Calculated properties

Calculations on a wurtzite AlN(0001) thin film sandwiched between RhAl(110) electrodes under short-circuit conditions (8 cation planes thick, CsCl-type RhAl strained to fit the film, abrupt single-domain model, polarized from bottom to top, with one N vacancy in the outermost layer at the top interface, one per 83 Å², neutral cell) with r²SCAN+rVV10 (remark: not checked against measurements; the electrode is strained by up to 6.4%) yield an uncorrected vacancy formation energy referenced to N₂ at 0 K of 3.59 eV, a Bader electron transfer from the defect to the bottom electrode atoms of 0.04 and a number of electrons donated by the defect to the top electrode's own atoms (Bader analysis) of 0.65.
With r²SCAN+rVV10, we obtain for a short-circuited W(110)/wurtzite AlN(0001)/W(110) capacitor (8 cation planes thick, bcc W strained to fit the film, abrupt single-domain model, polarized from bottom to top, with one N vacancy in the layer of cation plane 4 from the bottom, one per 42 Å², neutral cell) (remark: not checked against measurements) an uncorrected vacancy formation energy referenced to N₂ at 0 K of 6.03 eV, a Bader electron transfer from the defect to the bottom electrode atoms of 0.31 and a number of electrons donated by the defect to the top electrode's own atoms (Bader analysis) of 0.10.
With PBEsol on r²SCAN+rVV10 geometries, we obtain for a shorted capacitor of wurtzite Al0.67Sc0.33N (0001) between Mo(110) electrodes (8 cation planes thick, ordered alloy with zigzag chains of the rarer cation, bcc Mo strained to fit the film, abrupt single-domain model, polarized from bottom to top, with one N vacancy in the layer of cation plane 7 from the bottom, one per 83 Å², neutral cell) (remark: not checked against measurements; includes a slide or shear of the stack) an uncorrected vacancy formation energy referenced to N₂ at 0 K of 3.94 eV.
With RPBE on r²SCAN+rVV10 geometries, we obtain for a short-circuited Pt(111)/wurtzite Al₀.₆₇Sc₀.₃₃N(0001)/Pt(111) capacitor (8 cation planes thick, ordered alloy with zigzag chains of the rarer cation, fcc Pt strained to fit the film, abrupt single-domain model, polarized from bottom to top, with one N vacancy in the layer of cation plane 2 from the bottom, one per 55 Å², neutral cell) (remark: not checked against measurements) an uncorrected vacancy formation energy referenced to N₂ at 0 K of 2.60 eV.
With PBEsol on r²SCAN+rVV10 geometries, we obtain for a shorted capacitor of polar (Pca21) Hf0.5Zr0.5O2 (111) between Ru(0001) electrodes (6 cation planes thick, ordered alloy, hcp Ru strained to fit the film, abrupt single-domain model, polarization counted from cubic fluorite, polarized from bottom to top, with one O vacancy just under cation plane 6 from the bottom (by its place in the cubic fluorite), on a site that is fourfold in the bulk, one per 45 Å², neutral cell) (remark: not checked against measurements; the vacancy moved to another sort of site, and these values are for that one) an uncorrected vacancy formation energy referenced to O₂ at 0 K of 3.81 eV.
With LDA on r²SCAN+rVV10 geometries, we obtain for a polar orthorhombic Hf₀.₅Zr₀.₅O₂(111) thin film (space group Pca2_1) with platinum (111) top and bottom electrodes shorted together (6 cation planes thick, ordered alloy, fcc Pt strained to fit the film, abrupt single-domain model, polarization counted from cubic fluorite, polarized from bottom to top, with one O vacancy just above cation plane 4 from the bottom (by its place in the cubic fluorite), on a site that is fourfold in the bulk, one per 45 Å², neutral cell) (remark: not checked against measurements; an electrode reconstructed; includes a change in the film far from the defect) an uncorrected vacancy formation energy referenced to O₂ at 0 K of 6.17 eV.